Calculated properties

MgCdHgO3 (Cmc21); PET-OMat-S (machine-learned potential); min. optical phonon freq. at Γ (imag. as negative): 22.42 cm^-1
α-Zr (P63/mmc), +2% uniaxial strain along [11-20]; EAM (force field); min. optical phonon freq. at Γ (imag. as negative): 86.35 cm^-1
gallium(III) antimonide (P4/mmm), using the AlSb cell parameters; CHGNet 0.3.0 (machine-learned potential); min. optical phonon freq. at Γ (imag. as negative): 31.42 cm^-1
In4AlN3Sb2 (Cm); PET-OMat-S (machine-learned potential) (remark: doubtful: it relaxed to a cell whose proportions differ from the given one's by over 8%); min. optical phonon freq. at Γ (imag. as negative): 29.91 cm^-1